DFT results

Compound & Symmetry & Method & Result \\
\hline
TiRuPdAl & P4mm, No. 99 & r2SCAN & unscreened Drude ħω_p 3.48 eV; smallest principal value of unscreened ħω_p 1.51 eV; lowest volume plasmon energy E$_{p}$ 17.42 eV; fraction of incident sunlight absorbed by an opaque specimen 48 %; fraction of daylight transmitted by a 10-nm-thick film 23 %; hyperbolic window width 0.00 eV \\
SnTe$_{5}$ & C2/m, No. 12 & r2SCAN+rVV10 & unscreened Drude ħω_p 1.70 eV; smallest principal value of unscreened ħω_p 1.57 eV; lowest volume plasmon energy E$_{p}$ 16.51 eV; fraction of incident sunlight absorbed by an opaque specimen 46 %; fraction of daylight transmitted by a 10-nm-thick film 15 %; hyperbolic window width 0.00 eV \\
Sr3Ag7Zn2 & R-3m & r2SCAN & unscreened Drude ħω_p 4.13 eV; smallest principal value of unscreened ħω_p 3.80 eV; lowest volume plasmon energy E$_{p}$ 8.43 eV; plasmonic figure of merit −ε′/ε″ at 633 nm 1.6; fraction of incident sunlight absorbed by an opaque specimen 21 %; fraction of daylight transmitted by a 10-nm-thick film 42 % \\
MnCoPt2 & P4/mmm & r2SCAN & unscreened Drude ħω_p 4.83 eV; plasmonic figure of merit −ε′/ε″ at 633 nm 0.02; fraction of incident sunlight absorbed by an opaque specimen 37 %; fraction of daylight transmitted by a 10-nm-thick film 14 %; mean imaginary part of the interband dielectric function from 800 to 2500 nm 34 \\
MgAl$_{2}$Si$_{2}$ & P$\bar{3}$m1, No. 164 & r2SCAN & unscreened Drude ħω_p 1.91 eV; lowest volume plasmon energy E$_{p}$ 15.55 eV; fraction of incident sunlight absorbed by an opaque specimen 52 %; fraction of daylight transmitted by a 10-nm-thick film 15 %; hyperbolic window width 0.00 eV; mean imaginary part of the interband dielectric function from 800 to 2500 nm 0.69 \\
Pt$_{2}$InGa$_{3}$ & Pmc2$_{1}$, No. 26 & r2SCAN & unscreened Drude ħω_p 5.59 eV; smallest principal value of unscreened ħω_p 4.56 eV; lowest volume plasmon energy E$_{p}$ 14.87 eV; plasmonic figure of merit −ε′/ε″ at 633 nm 0.47; fraction of incident sunlight absorbed by an opaque specimen 32 %; fraction of daylight transmitted by a 10-nm-thick film 26 % \\
Nb2SiC & P63/mmc & r2SCAN & unscreened Drude ħω_p 4.39 eV; smallest principal value of unscreened ħω_p 3.84 eV; lowest volume plasmon energy E$_{p}$ 18.84 eV; fraction of incident sunlight absorbed by an opaque specimen 44 %; fraction of daylight transmitted by a 10-nm-thick film 19 %; hyperbolic window width 0.00 eV \\
Sc$_{5}$O$_{7}$ & C2/m, No. 12 & r2SCAN & unscreened Drude ħω_p 2.48 eV; smallest principal value of unscreened ħω_p 1.33 eV; lowest volume plasmon energy E$_{p}$ 1.56 eV; transparency bandwidth above the plasmon resonance 0.00 eV; fraction of incident sunlight absorbed by an opaque specimen 75 %; fraction of daylight transmitted by a 10-nm-thick film 93 % \\
ScAlB3 & Cmcm & r2SCAN & unscreened Drude ħω_p 4.77 eV; smallest principal value of unscreened ħω_p 2.79 eV; lowest volume plasmon energy E$_{p}$ 20.56 eV; fraction of incident sunlight absorbed by an opaque specimen 51 %; fraction of daylight transmitted by a 10-nm-thick film 35 %; hyperbolic window width 0.30 eV \\
CaGaSn & P3m1, No. 156 & r2SCAN & unscreened Drude ħω_p 3.90 eV; smallest principal value of unscreened ħω_p 3.66 eV; lowest volume plasmon energy E$_{p}$ 13.01 eV; onset of interband transitions 0.64 eV; fraction of incident sunlight absorbed by an opaque specimen 52 %; fraction of daylight transmitted by a 10-nm-thick film 28 % \\
ZrVP & P4/nmm & r2SCAN & unscreened Drude ħω_p 3.75 eV; smallest principal value of unscreened ħω_p 3.00 eV; lowest volume plasmon energy E$_{p}$ 19.73 eV; fraction of incident sunlight absorbed by an opaque specimen 42 %; fraction of daylight transmitted by a 10-nm-thick film 20 %; hyperbolic window width 0.00 eV \\
BaRu3Ge6 & Cmcm & r2SCAN & unscreened Drude ħω_p 2.60 eV; smallest principal value of unscreened ħω_p 0.62 eV; lowest volume plasmon energy E$_{p}$ 15.67 eV; fraction of incident sunlight absorbed by an opaque specimen 55 %; fraction of daylight transmitted by a 10-nm-thick film 29 %; hyperbolic window width 0.39 eV \\
PtCuZn3Sn2 & P63/mmc & r2SCAN & unscreened Drude ħω_p 5.63 eV; smallest principal value of unscreened ħω_p 4.38 eV; lowest volume plasmon energy E$_{p}$ 13.77 eV; plasmonic figure of merit −ε′/ε″ at 633 nm 0.42; fraction of incident sunlight absorbed by an opaque specimen 32 %; fraction of daylight transmitted by a 10-nm-thick film 15 % \\
Y$_{4}$Pd$_{5}$Pt & C2/m, No. 12 & r2SCAN & unscreened Drude ħω_p 3.56 eV; smallest principal value of unscreened ħω_p 3.10 eV; lowest volume plasmon energy E$_{p}$ 10.47 eV; plasmonic figure of merit −ε′/ε″ at 633 nm 0.22; fraction of incident sunlight absorbed by an opaque specimen 43 %; fraction of daylight transmitted by a 10-nm-thick film 33 % \\
ScTiP & P4/nmm & r2SCAN & unscreened Drude ħω_p 3.44 eV; smallest principal value of unscreened ħω_p 2.32 eV; lowest volume plasmon energy E$_{p}$ 18.06 eV; fraction of incident sunlight absorbed by an opaque specimen 50 %; fraction of daylight transmitted by a 10-nm-thick film 33 %; hyperbolic window width 0.00 eV \\
PaCo$_{5}$P$_{2}$ & Immm, No. 71 & r2SCAN & unscreened Drude ħω_p 2.29 eV; smallest principal value of unscreened ħω_p 2.06 eV; lowest volume plasmon energy E$_{p}$ 18.48 eV; fraction of incident sunlight absorbed by an opaque specimen 42 %; fraction of daylight transmitted by a 10-nm-thick film 15 %; hyperbolic window width 0.00 eV \\